We ran r²SCAN on Zn on W's site in amorphous Ta40W35Si25 (mean over sites) (remark: not checked against measurements; a learned potential made the glass; only 1 site gave a value; sites were chosen for an easy hop of the host's atom) and found that its E_bind to an adjacent W vacancy (> 0 for attraction) is 0.17 eV, its barrier to jump into a neighbouring W vacancy is 1.89 eV and its activation energy of the vacancy hop relative to that of W itself (difference in barriers minus vacancy binding) is -1.05 eV.
We ran PBEsol on wurtzite ZnS with Mg on 41.7% of the cation sites (stress-free, one quasi-random Zn28Mg20S48 cell, single domain) (remark: not checked against measurements) and found that its piezoelectric charge coefficient (d33) is 5.9 pm/V, its piezoelectric charge coefficient (d31) is -3.0 pm/V, its piezoelectric charge coefficient (d15) is -7.4 pm/V and its effective piezoelectric coefficient d33,f of a clamped film along c is 3.44 pm/V.
We ran r²SCAN with a full core hole on an O atom (of a hydroxyl; neighbours Zn at 1.89 Å (which has 4 O), Zn at 2.04 Å (5 O), In at 2.30 Å (6 O); H at 0.970 Å; 0.97 Å from the defect) at interstitial H (charge +1; as a hydroxyl; nearest metals Zn at 2.3 Å, Zn at 2.4 Å, Ga at 2.5 Å, In at 2.9 Å and In at 2.9 Å) in amorphous indium gallium zinc oxide with an atomic ratio of In:Ga:Zn = 2:1:3 (spectral broadening 1 eV, measured ZnO peak used as the energy calibration standard) (remark: such values missed their lab check; a learned potential made the glass) and found that its O K-edge onset energy (σ = 0.25 Mb) is 533.73 eV, its centroid energy of the O K-edge absorption spectrum between 528 and 548 eV is 539.71 eV, its energy of the 1st of 3 peaks in the oxygen K-edge X-ray absorption spectrum is 535.8 eV, its energy position of oxygen K-edge XANES peak 2 of 3 is 539.2 eV and its photon energy at the 3rd of 3 O K-edge absorption maxima is 542.1 eV.
We ran HSE06-D3(BJ)//r²SCAN+rVV10 with a ωB97M-V cluster correction on the reaction O-H* + O-La(OH)2* → (O)2La(OH)* + H2O (condensation; following O-H* + LaCp3 → O-La(C5H5)2* + CpH and then O-La(C5H5)2* + H2O → O-La(C5H5)(OH)* + CpH and then O-La(C5H5)(OH)* + H2O → O-La(OH)2* + CpH; the grafted La is bonded to two O and three OH of the surface) on OH-covered a-SiO2 with 4.1 OH sites per nm² (cell area 1.45 nm²) (remark: not checked against measurements; one patch of a glass that a learned potential made; other bonds change too) and found that its energy barrier from the path's initial state is 0.09 eV, its reverse barrier from the adsorbed products is 0.26 eV and its overall E_a (max. rise from any state to a later state, incl. desorption) is 0.94 eV.
When a chlorine interstitial defect in diamond cubic silicon (Fd-3m, cubic) (charge 0, spin 1/2, about C2 symmetry, nucleus: Si with 4 Si at 2.33 to 2.36 Å, 5.51 Å from the atom with the most spin, mean of 4 alike) is calculated with PBEsol on HSE06 geometries (remark: the cell is far too small for this state; sensitive to the k-mesh), the net unpaired spin inside the atomic Voronoi polyhedron is 0.006 electrons.
When interstitial O in amorphous Ga-Zn oxide (Ga:Zn = 1:1) (at a site where it rests at charge 0 as a peroxide ion, with O bonded to Zn at 1.96 Å, Zn at 2.07 Å, and O bonded to Zn at 2.03 Å, Zn at 2.16 Å, Zn at 2.19 Å, Zn at 2.42 Å) is calculated with HSE06 (remark: a learned potential made the glass; not checked against measurements, and a related check on crystals missed; one site in one model; may include the glass's own relaxation), the trap level E_t − E_v (0/2-) is 1.18 eV.
When the gas–solid reaction NiCl2(g) + HCHO(g) -> Ni(s) + CO(g) + 2 HCl(g) is calculated with ωB97M-V with measured sublimation enthalpies (remark: this method missed its lab check), the reaction enthalpy at 298 K is -1.22 eV.
When the reaction HBr(g) → HBr(surface, split or whole) on β-Si3N4 (10-10) facet taken from the bare state to a loading of 0.8 adsorbed HBr per nm² (1.32 nm² supercell) is calculated with rev-vdW-DF2//r²SCAN+rVV10 (remark: not checked against measurements; a rebuilt layer, which a real surface needn't reach), the mean differential reaction energy over the range from zero to this coverage is -3.93 eV.
When an O atom (bonded to 4 Ga; 3.66 Å from the defect) at interstitial H (charge -1; as a hydroxyl; nearest metals Ga at 2.2 Å, Ga at 2.4 Å, In at 2.7 Å, In at 3.0 Å and Ga at 3.2 Å) in a-In-Ga-O (cation ratio In:Ga = 1:5) is calculated with HSE06 on r²SCAN geometries (remark: such values missed their lab check; a learned potential made the glass; metals trap two of the electrons, and in HSE06 such forms are almost never as stable as charge +1; includes a lasting rearrangement of the glass), the electric quadrupole coupling constant C_Q of the O-17 nucleus is -4.25 MHz.
When gold interstitial in amorphous Si3N4 (q = +1, midgap Fermi level, mean over the most stable site in each supercell) is calculated with DD-PBE0 on r²SCAN geometries (remark: not checked against measurements; a learned potential made the glass; the guest binds to a flaw of the glass in some cells; the glass settled further in some cells), the solution energy relative to an isolated Au atom is -0.81 eV.
When Si-decorated Σ27 (115)[1-10] STGB in face-centered cubic Cu (taking the place of copper atoms, 1.0 solute atoms per square nanometre) is calculated with LAK + Landauer transport (remark: the same calculation in r2SCAN missed its lab check on pure metals' clean boundaries; may depend on the cell's size; may not be converged; the boundary changed form in its last relaxation), the Δγ_GB (specific resistance change from the clean GB) is 0.047 fΩ m², the ASR (area-specific resistance) is 0.171 fΩ m², the 1 − T̄ (T̄ = mean electron transmission probability) is 16.2 % and the Landauer conductance per unit area is 0.9443 ×10¹⁵ S/m².
We ran LC-ωPBE + transition-state theory with a kT/h prefactor on a Si dangling bond (backed by two O and one Si) near the interface of SiO2 on Si(111) (1.4 Å into the amorphous SiO2 from interface 1, total charge 0, reaction: Si• + HF → Si-F + H) (remark: one path at one site in one model; the released atom ends up bonded, not free; not checked against measurements) and found that its common logarithm of the forward rate coefficient in s⁻¹, with zero-point correction, at 125 °C is 8.7 and its common logarithm of the forward rate coefficient in s⁻¹, with zero-point correction, at 400 °C is 10.6.
We ran RPBE//r²SCAN+rVV10 on the ligand transfer F* + Zn(CH3)2 → CH3* + ZnF(CH3), which hands CH3 to the added Al atom (originally bonded to 5 F) on α-AlF3(01-12) with an added AlF3 monomer (1.92 nm² supercell) (remark: r2SCAN+rVV10 missed its lab check on barriers; a more strongly bound state lies off this path) and found that its overall activation barrier including product desorption (maximum energy increase from any state to a subsequent one) is 0.91 eV.
When a single Cu adatom on Al(111) with Mg in a quarter of its top layer is calculated with transition-state theory on RPBE with r²SCAN+rVV10's prefactor (remark: not checked against measurements; the added element's arrangement is assumed), the hopping rate per path in the easiest direction at 25 °C is 3600 s⁻¹, the hopping rate per path in the easiest direction at 100 °C is 230000 s⁻¹, the hopping rate per path in the easiest direction at 250 °C is 2.7e+07 s⁻¹ and the hopping rate per path in the easiest direction at 400 °C is 3.8e+08 s⁻¹.
We ran RPBE//rev-vdW-DF2 on the elementary step CHOH* → CH* + OH* over Al/Cu-terminated CuAl2(101) (θ phase) (remark: not checked against measurements) and found that its energy of reaction with all species adsorbed separately is -1.30 eV.
When the Langmuir–Hinshelwood step TaF5* + H* → TaF4* + HF* on H-precovered (17.2 H per nm²), Al-terminated Al3Ta(110) (supercell area of 1.4 nm²) is calculated with harmonic transition-state theory on optB88-vdW//rev-vdW-DF2 (remark: the same calculation in rev-vdW-DF2 missed its lab check on clean surfaces' barriers; the surface itself rearranges; the barrier may be too high, as the path starts above the reactants' lowest state; the layer rearranges into a higher form than its reference, and a lower one may exist; the search may have missed a lower arrangement of the layer; may include a further rebuilding of the surface; only an estimate, as no saddle converged; may be too fast, as any rise to the separated fragments isn't counted), the log10 of the site-normalized forward rate constant in s⁻¹ at unit coverages, 200 °C is -33.1, the log10 of the site-normalized forward rate constant in s⁻¹ at unit coverages, 300 °C is -25.3 and the log10 of the site-normalized forward rate constant in s⁻¹ at unit coverages, 400 °C is -19.8.